Simulation summary

[rev-vdW-DF2] Co(CO)2 adsorbate on the Co/Si-terminated CoSi(100) facet: total net Bader charge summed over the adsorbate atoms = -0.52 e, ΔΦ upon adsorption (1 adsorbate per 1.17 nm²) = 0.61 eV, largest harmonic frequency of the adsorbed species = 1988 cm^-1
[rev-vdW-DF2] Ni(CH2CHCH) adsorbate on the Ni/Si-terminated NiSi(111) facet: total net Bader charge summed over the adsorbate atoms = -1.51 e, ΔΦ upon adsorption (1 adsorbate per 1.16 nm²) = -0.37 eV, largest harmonic frequency of the adsorbed species = 3013 cm^-1
[rev-vdW-DF2] CH2C on Si-terminated tetragonal MoSi2(112) (remark: the surface itself rearranges): total net Bader charge summed over the adsorbate atoms = -1.60 e, ΔΦ upon adsorption (1 adsorbate per 1.24 nm²) = -0.22 eV, largest harmonic frequency of the adsorbed species = 3061 cm^-1
[rev-vdW-DF2] atomic Mo adsorbed on Mo(110): total net Bader charge summed over the adsorbate atoms = -0.10 e, ΔΦ upon adsorption (1 adsorbate per 1.12 nm²) = -0.34 eV, largest harmonic frequency of the adsorbed species = 233 cm^-1
[rev-vdW-DF2] AlH2 adsorbed on Al-terminated Al3Ti(110): total net Bader charge summed over the adsorbate atoms = -0.61 e, ΔΦ upon adsorption (1 adsorbate per 1.4 nm²) = 0.17 eV, largest harmonic frequency of the adsorbed species = 1828 cm^-1
[r2SCAN+rVV10] EtCOOH adsorbed on Co(0001), with a full layer of H in fcc hollows, molecular adsorption, coverage 1.19 nm⁻²: q_ads (Bader, net) = -0.02 e, work function change upon adsorption = -0.20 eV, unsigned net spin moment of the adsorbate by Hirshfeld population analysis = 0.00 μB
[r2SCAN+rVV10] thiophene adsorbed on β-Si3N4(0001) with 6.0 F and 6.0 NH per nm², molecular adsorption, coverage 0.67 nm⁻²: q_ads (Bader, net) = 0.05 e, shift in the local vacuum level above the surface upon adsorption = -0.17 eV
[r2SCAN+rVV10] HF adsorbed on α-cristobalite SiO2(101) with 4.9 single silanols per nm², coverage 0.61 per nm², intact: q_ads (Bader, net) = -0.04 e, shift in the local vacuum level above the surface upon adsorption = 0.08 eV
[r2SCAN+rVV10] BMe3 adsorbed on hydroxylated α-Al2O3(0001), with 15.3 bridging OH per nm², molecular adsorption, coverage 0.73 nm⁻²: q_ads (Bader, net) = -0.03 e, shift in the local vacuum level above the surface upon adsorption = 0.61 eV
[r2SCAN+rVV10] atomic F adsorbed on fluorinated monoclinic HfO2(-111), with 18.3 F per nm², coverage 0.76 per nm² (remark: the surface is metastable, as it has a lower form; a bond of the surface opens): q_ads (Bader, net) = -0.74 e, shift in the local vacuum level above the surface upon adsorption = -0.19 eV, unsigned net spin moment of the adsorbate by Hirshfeld population analysis = 0.01 μB
[r2SCAN+rVV10] HF on TiN(111) covered by a full layer of F at the positions the next N atoms would take, molecular adsorption, coverage 1.08 nm⁻² (remark: an idealized termination): q_ads (Bader, net) = -0.01 e, work function change upon adsorption = 0.57 eV
[r2SCAN+rVV10] Te(iPr)2 adsorbed on bare Cu(111), molecular adsorption, coverage 0.67 nm⁻²: q_ads (Bader, net) = 0.19 e, work function change upon adsorption = -1.13 eV
[r2SCAN+rVV10] SiMe4 adsorbed on bare Rh(111), molecular adsorption, coverage 1.01 nm⁻²: q_ads (Bader, net) = 0.03 e, work function change upon adsorption = -0.74 eV
[r2SCAN+rVV10] SiMe4 adsorbed on Si(100)-(2×1), with one OH and one H on each dimer, and every OH on the same side of the row, molecular adsorption, coverage 0.85 nm⁻²: q_ads (Bader, net) = 0.01 e, shift in the local vacuum level above the surface upon adsorption = -0.07 eV
[rev-vdW-DF2] cyclo[CCH2CH2CHCHCH2CH2CH] adsorbed on Ir(111) precovered with 3.9 C per nm², in-plane cell area 1.03 nm² (remark: the layer rearranges into a higher form than its reference, and a lower one may exist; the search may have missed a lower arrangement of the layer): total net Bader charge summed over the adsorbate atoms = -0.16 e, adsorption-induced work function change = -1.19 eV, largest harmonic frequency of the adsorbed species = 2985 cm^-1
[r2SCAN+rVV10] trifluoroacetylacetone (enol) adsorbed on bare anatase TiO2(101), coverage 0.86 per nm², intact: q_ads (Bader, net) = 0.05 e, shift in the local vacuum level above the surface upon adsorption = -0.71 eV
[rev-vdW-DF2] CH3 adsorbed on Ru(0001) precovered with 13.8 CH per nm², 1.02 nm² cell: total net Bader charge summed over the adsorbate atoms = -0.18 e, adsorption-induced work function change = 0.03 eV, largest harmonic frequency of the adsorbed species = 3101 cm^-1
[rev-vdW-DF2] N(CH3)2 adsorbate on the Al/Ir-terminated IrAl(110) facet: total net Bader charge summed over the adsorbate atoms = -0.59 e, ΔΦ upon adsorption (1 adsorbate per 1.02 nm²) = -0.68 eV, largest harmonic frequency of the adsorbed species = 2972 cm^-1
[r2SCAN+rVV10] HexSH adsorbed on 4H-SiC(0001), with one OH on each top Si atom, molecular adsorption, coverage 0.56 nm⁻² (remark: an idealized termination): q_ads (Bader, net) = 0.03 e, shift in the local vacuum level above the surface upon adsorption = -0.08 eV
[r2SCAN+rVV10] NO adsorbed on bare Ta(110), coverage 0.81 per nm², intact (remark: at best metastable, as a reacted form is lower in r2SCAN+rVV10): q_ads (Bader, net) = -1.69 e, work function change upon adsorption = -0.09 eV, unsigned net spin moment of the adsorbate by Hirshfeld population analysis = 0.00 μB
[rev-vdW-DF2] AlCl4 adsorbate on the Al/Ni-terminated NiAl(110) facet: total net Bader charge summed over the adsorbate atoms = -0.88 e, ΔΦ upon adsorption (1 adsorbate per 0.94 nm²) = 0.86 eV, largest harmonic frequency of the adsorbed species = 557 cm^-1
[r2SCAN+rVV10] AlMe3 adsorbed on a free monolayer of h-BN, molecular adsorption, coverage 0.74 nm⁻²: q_ads (Bader, net) = 0.01 e, shift in the local vacuum level above the surface upon adsorption = 0.44 eV
[r2SCAN+rVV10] Sn(NMe2)4 adsorbed on Si0.5Ge0.5(100)-(2×1), with one H on each dimer atom, molecular adsorption, coverage 0.82 nm⁻² (remark: one random arrangement of the alloy; at best metastable, as a reacted form is lower in r2SCAN+rVV10): q_ads (Bader, net) = 0.00 e, shift in the local vacuum level above the surface upon adsorption = -0.22 eV
[rev-vdW-DF2] surface-bound CHC on aluminum-terminated RuAl(100): total net Bader charge summed over the adsorbate atoms = -2.07 e, ΔΦ upon adsorption (1 adsorbate per 1.07 nm²) = 0.27 eV, largest harmonic frequency of the adsorbed species = 2949 cm^-1